Task: estimate the HSE result for the complex formed by a lithium substitutional on gallium and a zinc substitutional on gallium in wurtzite GaN (charge -1, spin 1, about Cs symmetry, nucleus: Li with 4 N at 1.94 to 2.28 Å, part of the defect, 2.28 Å from the atom with the most spin).
Answer: isotropic hyperfine constant a(⁷Li) -1.32 MHz, anisotropic ⁷Li hyperfine constant b (A∥ = a + 2b) -1.70 MHz, ⁷Li quadrupole coupling constant (QCC) 0.35 MHz, quadrupolar asymmetry parameter η$_{Q}$ 0.59, local spin population from Voronoi analysis 0.067 electrons and p-orbital spin population in the atom's PAW sphere 0.007 electrons